compound; system; theory; remark; result
hydroxylated α-Al2O3(0001), with 5.1 terminal OH and 5.1 bridging OH per nm²; recoil ejection of Al(OH) from the surface, whole Al(OH) group kicked along the outward surface normal, 3 Al–O bonds to the surface, group's Al atom 2.31 Å below the topmost atom, 1.37 nm² cell, 0 K; RPBE on r²SCAN geometries; not checked against measurements; single-point removal energy of neutral Al(OH) with no geometry optimization 9.58 eV
rearranged form of amorphous HfO2 with F, then modified (O replaced by 2 F: 1.7 per nm²); recoil ejection of HfF from the surface, kick along the outward normal to the group HfF as a whole, which has 1 Hf-O and 6 Hf-F bonds to the surface and whose Hf lies 1.76 Å below the highest atom, 1.19 nm² cell at 0 K; HSE06 on r²SCAN geometries; "not checked against measurements; a learned potential made the glass"; single-point removal energy of neutral HfF with no geometry optimization 22.55 eV